Computed values

MgMn4P2 (space group Cmmm) by r2SCAN => reflectivity (450 nm) 43 %, reflectivity (550 nm) 46 %, reflectivity (633 nm) 50 %, reflectivity (650 nm) 49 %